We ran r²SCAN+rVV10 on the (221) surface of CaTlBi2 [P4/mmm] and found that its surface energy is 0.54 J/m².
We ran r2SCAN on KAuTe(11-20) surface [P63/mmc] and found that its surface energy is 0.27 J/m².
We ran r2SCAN on TaBeGa(101) surface [Imma] and found that its surface energy is 2.43 J/m².
When Bi4CdTe7(0001) surface [P-3m1] is calculated with r²SCAN+rVV10, the surface energy is 0.16 J/m².
We ran r²SCAN+rVV10 on LiReO2F4(001) surface [P-421m] and found that its surface energy is 0.15 J/m².
When Ca2Ga3(011) surface [Immm] is calculated with r2SCAN, the surface energy is 0.73 J/m².
We ran r2SCAN on CsNa3Li12Ge4O16(101) surface [I4/m] and found that its surface energy is 0.75 J/m².
When LaTiGe3(10-12) surface [P63/mmc] is calculated with r2SCAN, the surface energy is 1.28 J/m².
We ran r2SCAN on the (103) surface of Ag2MgSiS4 [I-42m] and found that its surface energy is 0.52 J/m².
We ran r2SCAN on Sm3GaC(100) surface [Pnma] and found that its surface energy is 1.06 J/m².
We ran r2SCAN on FeGa(10-10) surface [P6/mmm] and found that its surface energy is 1.67 J/m².
We ran r2SCAN on the (112) surface of Tb2TiAl9 [P4/mmm] and found that its surface energy is 1.32 J/m².
When the (112) surface of Pd8Ga2Te [P4/mmm] is calculated with r2SCAN, the surface energy is 1.27 J/m².
We ran r2SCAN on ThTaN3(100) surface [Pnma] and found that its surface energy is 1.46 J/m².
We ran RPBE on WPt2(110) surface [Immm] and found that its surface energy is 1.82 J/m².
When Mg3Hg12FeS16(100) surface [I-43m] is calculated with r²SCAN+rVV10, the surface energy is 0.52 J/m².